DFT results

ScBr$_2$Cl (#12); HSE06+D3; density 3.243 g/cm³; mean distance to the nearest neighbour 2.571 Å; lattice constant a 6.712 Å; lattice constant b 11.31 Å; lattice constant c 6.826 Å; β of the conventional cell 108.3 °
FeZn$_3$Te$_4$ (#111); PBEsol; density 5.761 g/cm³; mean distance to the nearest neighbour 2.590 Å; lattice constant a 6.040 Å; lattice constant c 6.023 Å; mean distance from the Fe site to its 4 nearest neighbours 2.567 Å